First-principles data

| crystal | symmetry | system | functional | remark | result |
|---|---|---|---|---|---|
| chlorinated monoclinic HfO2(-111), with 9.2 Cl per nm² | - | reaction Hf* + 4 Cl* + 3 H2(g) → Hf vacancy + HfH3Cl(g) + 3 HCl(g) at a top Hf atom (originally bonded to 4 O and 3 Cl), 1.31 nm² cell | HSE06-D3(BJ)//r²SCAN+rVV10 | r2SCAN+rVV10 missed its lab check on which materials etch; includes the strain of a crowded layer; may include a rearrangement of the surface | overall reaction energy per removed atom 7.99 eV |
| gaseous Ru(CO)2(CNMe) | - | name: dicarbonyl(methyl isocyanide)ruthenium | ωB97M-V//ωB97X-D3(BJ) | - | Ru 4d weight in the hole orbital created by vertical ionization 80 %; Ru 5s weight in the hole orbital created by vertical ionization 16 %; hole-orbital RMS radius (vertical ionisation) 1.3 Å |
| Si(100)-2×1 saturated with one NH2 and one H per dimer (NH2 groups aligned on one side of the row) | - | band of the antisymmetric N-H stretch of NH2 bonded to Si (3 modes per cell) at the reacting site before the step N-H* + SiMe3(NMe2) → N-SiMe3* + HNMe2, slab model with a cell area of 1.2 nm² | PBEsol | - | mean harmonic wavenumber weighted by IR intensity 3485 cm⁻¹ |
| CaAl2 | Fd-3m | C_i | PBEsol + defect scattering theory | not checked against measurements | dρ_0/dc (c → 0) 15.1 μΩ cm per at.% |
| amorphous InZnO_x (In/Zn = 1/2) | - | In atom (with a share of the trapped electrons; neighbours O at 2.20, 2.21 and 2.23 Å; H at 2.44 Å; nearest metal In at 2.96 Å; 1.91 Å from the defect) at an O vacancy holding one H (charge -1; as H on metal; the missing O was bonded to 4 In; nearest metals In at 1.9 Å, In at 2.2 Å, In at 2.3 Å, In at 2.7 Å and Zn at 2.9 Å) | HSE06 ΔSCF on r²SCAN geometries | not checked against measurements; a learned potential made the glass; it may ionize in a larger cell; metals trap two of the electrons, and in HSE06 such forms are almost never as stable as charge +1; without the cell's charged background, about 0.2 eV higher per unit of positive charge | indium 3d core-level binding energy minus its mean value in the film without defects -0.41 eV |
| CdPd5Se | P4/mmm | r2SCAN lattice parameters and atomic positions | LAK + Boltzmann transport with a constant relaxation time | the same calculation in r2SCAN missed its lab check on Hall coefficients for a constant mean free path; a component's sign depends on the scattering that is assumed | weak-field ordinary Hall coefficient at 295 K with the magnetic field along the a axis 4.23 ×10⁻¹⁰ m³/C; low-field ordinary Hall coefficient RH at 295 K for B ∥ c 1.47 ×10⁻¹⁰ m³/C; directional mean of the ordinary Hall coefficient for ωcτ ≪ 1 at 295 K (RH < 0 for electrons) 3.31 ×10⁻¹⁰ m³/C |
| clean copper (111) surface | - | reaction Hf(NMe2)4 → Hf(NMe2)3* + NMe2* (Hf(NMe2)4 = tetrakis(dimethylamido)hafnium) at a full inhibitor layer of 1-hexyne (bound by BuCCH → C6H9* + ½ H2; 6.1 per nm²), 1.48 nm² periodic slab model | r²SCAN+rVV10 | not checked against measurements; a surface atom is drawn up, over an unknown barrier; from a constrained structure, not a true saddle; its electronic state is in doubt | ETS relative to the separated reactants 3.82 eV; energy barrier with respect to the adsorbed state 4.29 eV |
| the gas-phase reaction Al(N(CH3)2)Br2 → Al(CH3NCH2)Br2 + H | - | - | a collision-limit estimate on ωB97M(2)//PBE0-D3(BJ) with Lindemann falloff | not checked against measurements | log10(k_max / s⁻¹) at 300 °C in 100 Pa N2, with k_max an upper bound on the rate constant -17.4 |
| α-Si3N4 | P31c | Au_Si, 6c Wyckoff site, 4 N neighbors at an average of 1.74 Å, chemical potentials referenced to the elemental phases (Δμi = 0) | rev-vdW-DF2 with HSE06 band edges | not checked against measurements | formation energy with the Fermi level at midgap 8.57 eV; thermodynamically stable charge state at EF = E_VBM + Eg/2 -2 e |
| reaction 2 Ni(Me-amd)2(g) + SiH4(g) → Ni2Si(s) + 2 HMe-amd(g) + 2 CH3NCCH2(g) + 2 CH2NH(g) + 2 H2(g) | - | HMe-amd: N,N'-dimethylacetamidine, Me-amd: N,N'-dimethylacetamidinate | optB88-vdW//rev-vdW-DF2 | this method missed its lab check, putting depositions too far uphill | reaction energy (electronic) 1.71 eV; Gibbs free energy change at 200 °C for gaseous reactants and products each at 1 bar -2.27 eV; Gibbs free energy change at 300 °C for gaseous reactants and products each at 1 bar -3.03 eV; Gibbs free energy change at 400 °C for gaseous reactants and products each at 1 bar -3.78 eV |
| H at the coincidence-site interface joining Mo(110) to TiN(001) | - | A = 0.84 nm² per solute, coincidence lattice of 12:10 surface meshes, azimuthal rotation 26.2°, TiN strained by -1.9% and -4.1% | r2SCAN | this method missed its lab check; an idealized interface, with no sites tried inside the TiN; the fracture surfaces are metastable | Rice-Wang ΔW_sep per solute, solute retained on the cleaved TiN surface (< 0 embrittling) 0.49 eV; shift in the work of separation per unit interface area due to segregation, for cleavage leaving the solute on TiN 0.09 J/m² |
| ZnGaInO4 | P2/m | Vac_Ga–W_In, Ga and Zn ordered in rows, charge +2, spin 1, on the In site with 6 O at a mean 2.19 Å, about C1 symmetry, nucleus: Zn with 4 O at 1.92 to 2.00 Å, 4.09 Å from the atom with the most spin | PBEsol on HSE06 geometries | the sign means little, as η is near 1 | CQ(⁶⁷Zn) -12.6 MHz |
| SiCl2 adsorbed on bare anatase TiO2(101) | - | coverage 0.86 per nm², intact | r²SCAN+rVV10 | the gap nearly closes, so it's sensitive to the cell and method | shortest Cl(adsorbate)-Ti(surface) bond length 2.90 Å; shortest Si(adsorbate)-O(surface) bond length 1.64 Å; largest change in Si-Cl bond length on adsorption -0.044 Å |
| SiO2 in non-crystalline form | - | reaction Si-O + H2S → Si-SH + H-O of one molecule with one Si-O bond, at one 1.64 Å bond picked for a low product, with the attacked Si bonded to 4 O, and the leaving O to 2 Si at an angle of 128° to the bond, with the molecule beside it, before it reacts | r²SCAN+rVV10 | a learned potential made the glass | Bader charge on the attacked Si atom 3.25 e; AIM charge on the departing oxygen atom -1.63 e; net atomic charge of the molecule's S from Bader analysis 0.06 e; atoms-in-molecules (AIM) net charge of the transferred hydrogen -0.01 e |
| aqueous oxidation of the Si-Sb bond of SiH2(OH)-SbH2 (a cluster model of antimony-doped silicon) by peracetic acid | - | explicit solvation by 3 extra waters, 1 molar etchant, oxidation in more than one elementary step | ωB97M-V/SMD//B3LYP-D4 | this method missed its lab check | ΔE_elec of the reactant complex vs. separated reactants -34.3 kJ/mol; electronic energy of the first transition state relative to the separated reactants (Sb-O forms and O-O breaks) 41.7 kJ/mol; electronic energy of the first intermediate relative to the separated reactants (with the bond whole after the oxidant has split) -286.5 kJ/mol; electronic energy of TS2 (H transfer) relative to the separated reactants -275.4 kJ/mol; electronic energy of the second intermediate relative to the separated reactants (with the bond whole after the oxidant has split) -291.7 kJ/mol; electronic energy of the third transition state relative to the separated reactants (Si-O forms and Si-Sb breaks) -230.6 kJ/mol |
| clean tungsten (110) surface | - | reaction MoO2Cl2 → MoO2Cl* + Cl* at a full inhibitor layer of 3-hexyne (bound by hexyne → C6H9* + ½ H2; 3.4 per nm²), less one molecule per cell,, at a gas pressure of 10 Pa, in a 1.48 nm² simulation cell | transition-state theory on rev-vdW-DF2//r²SCAN+rVV10 | not checked against measurements; an unconfirmed saddle; with estimated vibrations | log10[k(400 °C)/s⁻¹] for the adsorbed precursor state reacting 10.3 |
| HfN | Fm-3m | vacancy-mediated Ag diffusion, N-site substitutional–vacancy pair, vacancy also on the N site | optB86b-vdW on r²SCAN geometries | the same calculation in r2SCAN missed its lab check | activation energy of diffusion at a fixed vacancy concentration 3.15 eV |
| isolated Pd⁰–Tl⁰ atom pair | - | most stable electronic state found, E = 0 for the dissociated atoms | scalar-relativistic LDA | not checked against measurements | potential energy of interaction with the atoms 0.9 Å apart 479.6 eV; potential energy of interaction with the atoms 1 Å apart 304.2 eV |
| CH3NCCH2 on Ru/Si-terminated RuSi(110) (CsCl prototype) | - | - | rev-vdW-DF2 | - | longest C–N bond in the adsorbed species 1.47 Å |
| SiClOC(CH3)(CHC(CH3)(O)) adsorbed at the Si-terminated (111) face of NiSi2 | - | - | rev-vdW-DF2 | - | O–Si bond distance in the adsorbate 1.64 Å; Si–Cl bond distance in the adsorbate 2.08 Å |
| step in which adsorbed Mo(CH2CHCH2)2 and adsorbed H react to give adsorbed Mo(CH2CHCH2) and adsorbed CH3CHCH2 on Mo(110) | - | - | r²SCAN+rVV10//rev-vdW-DF2 | this method puts whole depositions too far uphill | energy of reaction with all species adsorbed separately 1.13 eV |
| Me-amd adsorbed on Ru(10-11) | - | Me-amd: N,N'-dimethylacetamidinate | r²SCAN+rVV10//rev-vdW-DF2 | the same calculation in rev-vdW-DF2 missed its lab check | formation energy (gas-phase references: CH4, NH3, H2) 2.31 eV |
| fourth intermediate in the aqueous cleavage of the Si-N bond of Si(NHSiH3)2(OH)-NHSiH3 (a cluster model of silicon nitride) by HF with H3PO4 | - | 3 further explicit waters, etchant at 1 mol/L, its parts already together, associative path; at this point: adduct | ωB97M-V/SMD//B3LYP-D4 | - | bond order (Wiberg) of the Si–N linkage to the departing fragment 0.65; q_IAO(central Si) 1.76 e; partial charge on the leaving nitrogen from intrinsic atomic orbital analysis -1.18 e; WBI(Si–F, new bond) 0.47 |
| borosilicate glass with four B for every 15 Si, containing one interstitial Mo atom | - | +1 charge state, average over supercells | r2SCAN | the glass is a bond-switching model | Bader charge of Mo in the initial state of the migration 0.88 e; total magnetic moment in the initial state of migration 5 μ_B; shortest interatomic distance to Mo in the initial state of migration 2.22 Å; deformation energy of the glass, initial site of the hop 0.46 eV |
| GaN(0001) with every outermost Ga singly capped (OH:H2O = 3:1), after adsorptive uptake of 1.0 HCl nm⁻² | - | in-plane supercell area: 1.05 nm2 | HSE06//r²SCAN+rVV10 | the polar slab has an unscreened field; the starting surface has a lower form | highest occupied state of the slab's upper half relative to the vacuum level -7.54 eV; lowest unoccupied eigenvalue of the upper half of the slab, aligned to the vacuum level -3.30 eV |
| α-Al2O3 | R-3c | P_Al, charge +1, spin 1/2, about C3 symmetry, nucleus: O with 4 Al at 1.85 to 1.97 Å, 4.88 Å from the atom with the most spin, mean of 3 alike | HSE06 | this charge is never the stable one | isotropic ¹⁷O HFCC -3.97 MHz; anisotropic ¹⁷O hyperfine coupling constant b (A∥ = a + 2b) -0.90 MHz; ¹⁷O quadrupolar coupling constant CQ 2.56 MHz; quadrupolar asymmetry parameter ηQ 0.47; net unpaired spin inside the atomic Voronoi polyhedron 0.005 electrons; spin-up minus spin-down p occupation in the atom's PAW sphere 0.004 electrons |
| TlCu4S3 | P4/mmm | r2SCAN structure | r²SCAN with spin–orbit coupling | - | ⟨vF⟩ 2.81 ×10⁵ m/s |
| the coincidence interface of tetragonal WSi2(110) with N-terminated TiN(111) | - | matched at 4:9 surface cells, rotated by 0.2°, TiN strained by 1.2% and 0.4% | PBEsol | the same calculation in r2SCAN missed its lab check; an idealized interface; a lower structure may exist | interfacial adhesion energy 3.02 J/m²; work of separation with each face keeping its interfacial atoms 3.79 J/m² |
| wurtzite AlN | - | Ti_Al–Li_Al, charge-state-specific ground-state geometry | DD-r²SCAN | not checked against measurements | P_min (q = 0), lowest principal value of the elastic dipole tensor Pij (P > 0 for expansion) 3.0 eV; P2 (q = 0), elastic dipole tensor eigenvalue with P1 ≤ P2 ≤ P3 (positive for expansion) 11.3 eV; elastic dipole tensor, max. principal value (q = 0, > 0 for expansion) 11.4 eV |
| sinoite (Si2N2O) | - | Sn_Si, net spin moment: 0 μB for charge 0, 1 μB for charge -1 | HSE06 | one charge is never the lowest (negative U); such energies were too low in their lab check | vertical electron photoionization energy of the defect in charge state -1 3.28 eV; Eem for hole capture at q = -1 (vertical, if radiative) 3.32 eV |
| gas-phase reaction SiH3(nPr) → SiH2 + C3H8 | - | - | transition-state theory on CCSD(T)//PBE0-D3(BJ) | not checked against measurements | log10[k∞(200 °C)/s⁻¹] -18.4; log10[k∞(300 °C)/s⁻¹] -12.8; log10[k∞(400 °C)/s⁻¹] -8.8 |
| gas-phase DEA reaction FeBr2(CO)2 + e⁻ → FeBr(CO)2 + Br⁻ | - | - | r²SCAN-D4//ωB97X-D3(BJ) | not checked against measurements; a ground state's spin is unsure | thermodynamic threshold energy at 0 K -0.76 eV |